DFT results

Within r²SCAN, TiHfGa6 (P4/mmm) (cell parameters taken from ScHfGa6) is found to have a bulk resistivity at room temperature of 23.9 μΩ·cm.
Within HSE, RbPCl3F (P1) is found to have a K0 of 5 GPa.